Simulation summary

r2SCAN gives B bound to the C vacancy in titanium aluminum carbide (Ti<sub>2</sub>AlC) (space group P6<sub>3</sub>/mmc, no. 194) (B in 6-fold Ti coordination) a d<sub>min</sub>(B-Ti) of 2.15 Å and a B offset from the closest perfect-lattice C position (a vacancy) of 0.00 Å.